Task: estimate the GFN1-xTB (tight binding) result for triclinic Mo4S6TeSe in P1 (remark: doubtful: it relaxed to a cell whose proportions differ from the given one's by over 8%).
Answer: atomic volume 18 Å³ per atom

Task: estimate the PET-OMat-S+D3(BJ) (machine-learned potential) result for pyrite-type ZnO2 (+2% strain applied along the [110] axis).
Answer: atomic volume 10 Å³ per atom

Task: estimate the LDA result for orthorhombic Mg3CdF8 in Cmmm ((100) plane strained biaxially by +1.5%).
Answer: total energy per atom referenced to zero strain 3.723 meV/atom and mean in-plane stress σ∥ (positive = tensile) 3.286 GPa

Measurements on Cu2ZnGeTe4 (stannite, I-42m) at ambient pressure find a density of 6.067 g/cm³ (300 K, X-ray).
Q: What does r2SCAN give for tetragonal Cu2ZnGeTe4 in I-4 (under 4.5 GPa pressure)?
A: The length of lattice vector a is 5.884 Å, the c-axis lattice parameter is 11.71 Å, the crystal density is 6.352 g/cm3, the average nearest-neighbor distance is 2.519 Å, the shortest Cu nearest-neighbour distance is 2.494 Å and the longest center-to-vertex distance in the Cu coordination polyhedron is 2.516 Å.

Task: estimate the PBEsol result for orthorhombic Co6Fe3Al2In in Immm (-0.75% strain applied along the [100] axis).
Answer: length of lattice vector a 4.000 Å, b 5.778 Å, c-axis lattice parameter 12.09 Å, crystal density 8.200 g/cm3, average nearest-neighbor distance 2.420 Å and shortest In nearest-neighbour distance 2.527 Å

Q: What does optPBE-vdW give for orthorhombic Nb2Ni in Cmmm (chemically ordered, Amm2)?
A: The calculated E_gap is 0.0 eV.

Task: estimate the PBEsol result for Fe6Co3PdNi2 in P4/mmm.
Answer: crystal density 8.983 g/cm3, average nearest-neighbor distance 2.446 Å, length of lattice vector a 2.638 Å, c-axis lattice parameter 19.54 Å and mean Co-site bond distance (CN = 12) 2.492 Å

Task: estimate the HSE06+BSE result for cubic Pb2AlNbO6 in Fm-3m (+1.2% strain applied along the [110] axis).
Answer: n(589 nm) with excitonic effects 2.630

Task: estimate the HSE06 result for monoclinic Ba2Ge2AsP3 in C2.
Answer: calculated Eg^dir 1.441 eV

Q: What does r2SCAN give for tetragonal ErZrBi in P4/nmm (under 3 GPa pressure) (remark: doubtful)?
A: The density of states N(E) averaged over approximately EF ± 0.2 eV is 2.135 states/eV per atom.

Q: What does HSE06 give for orthorhombic CoGaAl2 in Cmcm?
A: The atomic volume is 14 Å³ per atom.

Task: estimate the PBEsol result for monoclinic Hf3SnO2 in C2/m.
Answer: bulk modulus 156 GPa